With HSE06 ΔSCF on r²SCAN+rVV10 geometries, we obtain for a surface Hf atom (bonded to 7 O; 1.9 Å below the surface's top heavy atom; one of 3 alike) of hydroxyl-covered monoclinic HfO<sub>2</sub>(-111) with OH densities of 2.3 nm⁻² (terminal) and 2.3 nm⁻² (bridging) (remark: its lab check passed, but had no case like this; its calibration, in a metal, may not carry over; less sure for a transition metal in a compound) a Hf 4f7/2 XPS binding energy on the vacuum scale with single-line experimental calibration of 21.26 eV.